Calculated properties

r2SCAN+rVV10 gives C17H16N2S3 (space group #2) a mean Bader charge (C) of 0.07 e, a mean Bader charge (H) of 0.06 e, a mean Bader charge (N) of -1.28 e and a mean Bader charge (S) of 0.15 e.

r2SCAN predicts that Bi3 F1 O4 (space group #13) has a mean Bader charge (Bi) of 1.93 e, a mean Bader charge (O) of -1.24 e and a mean Bader charge (F) of -0.84 e.

r2SCAN gives Au3 Sr3 Zn8 (space group #12) a mean Bader charge (Sr) of 1.37 e, a mean Bader charge (Au) of -1.17 e and a mean Bader charge (Zn) of -0.08 e.

r2SCAN gives Ag1 Al1 Cu1 Mg1 (space group #216) a mean Bader charge (Mg) of 1.60 e, a mean Bader charge (Cu) of -0.98 e, a mean Bader charge (Ag) of -1.46 e and a mean Bader charge (Al) of 0.83 e.